Simulation summary

At the r²SCAN+rVV10 level, CH5ClNO3PZn [P21/c] shows a 2p orbital population per C atom (occupied states) of 3.2, a normalized first moment of the occupied C 2p projected density of states about the VBM of -4.49 eV, a 3p orbital population per P atom (occupied states) of 1.2, a normalized first moment of the occupied P 3p projected density of states about the VBM of -4.67 eV, a 2p orbital population per O atom (occupied states) of 5.1 and a normalized first moment of the occupied O 2p projected density of states about the VBM of -2.48 eV.